Calculated properties

We ran PET-OMAD-S (machine-learned potential) on ZnNa2SiS4 in I-4 and found that its shear modulus (Hill average) is 11.77 GPa, its Young's modulus (Hill average) is 31.81 GPa, its elastic constant C11 is 79.49 GPa, its elastic constant C12 is 25.95 GPa, its elastic constant C13 is 32.00 GPa and its elastic constant C33 is 30.31 GPa.
We ran SevenNet-l3i5 (machine-learned potential) on Nb2BaO6 in C2/m and found that its shear modulus (Hill average) is 37.16 GPa, its Young's modulus (Hill average) is 96.75 GPa, its Poisson's ratio (Hill average) is 0.302, its longitudinal speed of sound in a polycrystal is 5.259 km/s, its transverse speed of sound in a polycrystal is 2.803 km/s and its elastic Debye temperature is 367.3 K.
We ran PET-OMAD-S (machine-learned potential) on Hf2O in P-3m1 and found that its shear modulus (Hill average) is 88.17 GPa, its Young's modulus (Hill average) is 224.7 GPa, its elastic constant C11 is 282.4 GPa, its elastic constant C12 is 91.79 GPa, its elastic constant C13 is 118.8 GPa and its elastic constant C33 is 267.2 GPa.
We ran DFT (PBEsol) on Pb2FeNaO6 in R3 (remark: doubtful) and found that its shear modulus (Hill average) is 40.89 GPa, its Young's modulus (Hill average) is 104.6 GPa, its elastic constant C11 is 178.9 GPa, its elastic constant C12 is 87.72 GPa, its elastic constant C13 is 46.47 GPa and its elastic constant C33 is 76.79 GPa.
When Al2Cu2NiRhZr2 in P-4m2 is calculated with PET-OMat-S (machine-learned potential) (remark: doubtful: the cell is unstable against strain in DFT), the shear modulus (Hill average) is 29.23 GPa, the Young's modulus (Hill average) is 82.07 GPa, the elastic constant C11 is 185.4 GPa, the elastic constant C12 is 111.7 GPa, the elastic constant C13 is 128.9 GPa and the elastic constant C33 is 173.2 GPa.
When V2Ni3CoSi6 in Fmm2 is calculated with PET-OMat-S (machine-learned potential), the shear modulus (Hill average) is 71.88 GPa, the Young's modulus (Hill average) is 187.2 GPa, the highest zone-centre vibration of the computed cell is 385.7 cm⁻¹, the energy of mixing from Co2VSi3 and Ni2VSi3 in the P-4m2 structure is -15.34 meV/atom, the Poisson's ratio (Hill average) is 0.302 and the longitudinal speed of sound in a polycrystal is 6.963 km/s.
We ran EAM (force field) on Ni10AuAg in C2/m and found that its shear modulus (Hill average) is 56.79 GPa, its Young's modulus (Hill average) is 150.4 GPa, its highest zone-centre vibration of the computed cell is 285.8 cm⁻¹, its energy of mixing from AuNi5 and AgNi5 in the Cmmm structure is -1.161 meV/atom, its Poisson's ratio (Hill average) is 0.325 and its longitudinal speed of sound in a polycrystal is 4.606 km/s.
When Sr2LiNa3Se4 in Cm is calculated with PET-MAD-S 1.6 (machine-learned potential), the shear modulus (Hill average) is 19.65 GPa, the Young's modulus (Hill average) is 48.95 GPa, the highest zone-centre vibration of the computed cell is 300.8 cm⁻¹, the energy of mixing from Li2SrSe2 and Na2SrSe2 in the P-3m1 structure is 14.14 meV/atom, the Poisson's ratio (Hill average) is 0.245 and the longitudinal speed of sound in a polycrystal is 4.064 km/s.
We ran PET-OMat-S (machine-learned potential) on BiIn2S in R-3m and found that its shear modulus (Hill average) is 8.48 GPa, its Young's modulus (Hill average) is 23.88 GPa, its elastic constant C11 is 58.29 GPa, its elastic constant C12 is 42.22 GPa, its elastic constant C13 is 32.77 GPa and its elastic constant C33 is 60.14 GPa.
When RhScLiSb in F-43m is calculated with optB88-vdW, the shear modulus (Hill average) is 50.37 GPa, the Young's modulus (Hill average) is 130.4 GPa, the elastic constant C11 is 146.2 GPa, the elastic constant C12 is 85.61 GPa and the elastic constant C44 is 70.81 GPa.
When CsCN in Pmmn is calculated with PET-MAD-S 1.6+D3(BJ) (machine-learned potential), the shear modulus (Hill average) is 4.85 GPa, the Young's modulus (Hill average) is 12.99 GPa, the Poisson's ratio (Hill average) is 0.340, the longitudinal speed of sound in a polycrystal is 2.628 km/s, the transverse speed of sound in a polycrystal is 1.293 km/s and the elastic Debye temperature is 138.6 K.
When OsRe in Pmma is calculated with PET-OMAD-S (machine-learned potential), the shear modulus (Hill average) is 188.6 GPa, the Young's modulus (Hill average) is 481.9 GPa, the highest zone-centre vibration of the computed cell is 204.6 cm⁻¹, the energy of mixing from Re and Os in the P63/mmc structure is -63.30 meV/atom, the Poisson's ratio (Hill average) is 0.278 and the longitudinal speed of sound in a polycrystal is 5.277 km/s.